First-principles data

compound & space group & system & theory & remark & result \\
\hline
Ge2TeSe & - & sheet & DFT (PBE) & - & ionization potential 4.37 eV \\
ZrSiC2 & P3m1 & - & DFT (PBEsol) & - & mean atomic volume 13.1 Å³ per atom \\
W2Se3O & - & atomically thin sheet & DFT (PBEsol) & doubtful & ionization potential 4.60 eV \\
Ag4CuNiSn2 & Pm, #6 & +0.8% biaxial strain in the (100) plane & DFT (PBE) & - & DOS within ~0.2 eV of E_F 0.357 states/eV per atom; strain-induced change in total energy 0.584 meV atom⁻¹; ⟨σ_∥⟩ (tension positive) 0.685 GPa \\